Computed values

With r2SCAN, we obtain for La1 Ni1 Pd1 Sb1 Sn1 [P4/nmm] a volume of 21.5 Å³ per atom.
With r2SCAN+rVV10 shifted to the HSE06 gap, we obtain for LiSeH·H$_{2}$O [C2/m] a refractive index at long wavelengths of 1.79, an electronic permittivity of 3.22, a refractive index at 589 nm of 1.84, a birefringence at long wavelengths of 0.111, a birefringence at 589 nm of 0.125 and a Abbe number of 26.
Calculations on Ba1 S3 Sr2 [P$\bar{3}$m1] with HSE06 yield a calculated band gap of 3.23 eV.
With r2SCAN, we obtain for Ag1 In3 Ir2 Y3 [P$\bar{6}$2m] a formation energy of -0.70 eV per atom.